DFT results

According to DFT (r2SCAN), Ge₂SiS₆ [Ibam] has a hull distance of 52 meV atom⁻¹, a cohesive energy per atom of 3.82 eV/atom and a volumetric mass density of 2.80 g/cm^3.
Experimentally, Bi4Ti3O12 (I4/mmm) has a density of 7.96 g/cm³ (tetragonal). According to DFT (r2SCAN), tetragonal BIT has a hull distance of 58 meV atom⁻¹, a cohesive energy per atom of 5.25 eV/atom, a volumetric mass density of 8.18 g/cm^3 and an energy of formation including the spin-orbit interaction of -2.127 eV/atom.